{"formula": "amorphous In-Ga-Zn-O (In:Ga:Zn = 1:3:2)", "case": "Ga atom (bonded to 4 O; 2.94 Å from the defect) at interstitial H (charge +1; as a hydroxyl; nearest metals Ga at 2.4 Å, Zn at 2.5 Å, Ga at 2.9 Å, In at 3.0 Å and In at 3.0 Å)", "xc": "LAK on r²SCAN geometries", "remark": "such values missed their lab check; a learned potential made the glass", "nuclear quadrupole coupling constant C_Q of ⁷¹Ga [MHz]": -15.0}
{"formula": "amorphous In-Ga-Zn oxide (In:Ga:Zn = 1:2:1)", "case": "Ga atom (bonded to 5 O at 1.84 to 2.32 Å), defect-free, quenched sample 4", "xc": "r²SCAN with semicore states", "remark": "such values missed their lab check; a learned potential made the glass", "nuclear quadrupole coupling constant C_Q of ⁷¹Ga [MHz]": 27.2}
{"formula": "non-crystalline InGaZnO₄", "case": "Ga atom (bonded to 5 O; to 4 O without the defect; 3.60 Å from the defect) at interstitial H (charge -1; as a hydroxyl; nearest metals Zn at 2.4 Å, Zn at 2.5 Å, In at 2.6 Å, Zn at 3.0 Å and Ga at 3.4 Å)", "xc": "r2SCAN", "remark": "such values missed their lab check; a learned potential made the glass; metals trap two of the electrons, and in HSE06 such forms are almost never as stable as charge +1; the sign means little, as η is near 1", "nuclear quadrupole coupling constant C_Q of ⁷¹Ga [MHz]": -11.3, "asymmetry parameter η of the electric field gradient tensor": 1}
{"formula": "amorphous Ga2O3", "case": "Ga atom (bonded to 4 O; 3.45 Å from the defect) at interstitial H (charge -1; as H on metal; nearest metals Ga at 1.5 Å, Ga at 2.9 Å, Ga at 2.9 Å, Ga at 3.0 Å and Ga at 3.0 Å)", "xc": "LAK on r²SCAN geometries", "remark": "such values missed their lab check; a learned potential made the glass; usually not the lowest form at this charge; includes a lasting rearrangement of the glass", "nuclear quadrupole coupling constant C_Q of ⁷¹Ga [MHz]": -20.6}
{"formula": "amorphous In-Ga-Zn-O (In:Ga:Zn = 1:1:2)", "case": "Ga atom (bonded to 4 O at 1.81 to 1.88 Å), quenched sample no. 2, free of defects", "xc": "HSE06 on r²SCAN geometries", "remark": "such values missed their lab check; a learned potential made the glass", "nuclear quadrupole coupling constant C_Q of ⁷¹Ga [MHz]": -18.7}
{"formula": "non-crystalline In-Ga oxide of metal composition In:Ga = 1:1", "case": "Ga atom (bonded to 4 O at 1.81 to 1.90 Å), quenched sample no. 4, free of defects", "xc": "r²SCAN with semicore states", "remark": "such values missed their lab check; a learned potential made the glass", "nuclear quadrupole coupling constant C_Q of ⁷¹Ga [MHz]": -12.1}
{"formula": "amorphous In-Ga-Zn-O (In:Ga:Zn = 4:1:1)", "case": "Ga atom (bonded to 5 O; 3.43 Å from the defect) at an O vacancy (charge +2; the missing O was bonded to 3 In and 1 Zn; nearest metals In at 2.4 Å, In at 2.4 Å, In at 2.5 Å, Zn at 2.5 Å and Zn at 3.2 Å)", "xc": "HSE06 on r²SCAN geometries", "remark": "such values missed their lab check; a learned potential made the glass; the sign means little, as η is near 1", "nuclear quadrupole coupling constant C_Q of ⁷¹Ga [MHz]": -12.6}
{"formula": "amorphous In-Ga-Zn-O (In:Ga:Zn = 2:1:1)", "case": "Ga atom (neighbours O at 1.83, 1.87 and 1.92 Å; H at 1.60 Å; nearest metal In at 2.97 Å; 1.6 Å from the defect) at an O vacancy holding one H (charge +1; as H on metal; the missing O was bonded to 1 In, 1 Ga and 1 Zn; nearest metals Ga at 1.8 Å, In at 2.3 Å, Zn at 2.6 Å, Ga at 3.3 Å and Zn at 3.5 Å)", "xc": "r2SCAN", "remark": "such values missed their lab check; a learned potential made the glass", "nuclear quadrupole coupling constant C_Q of ⁷¹Ga [MHz]": 21.6, "asymmetry parameter η of the electric field gradient tensor": 0.50}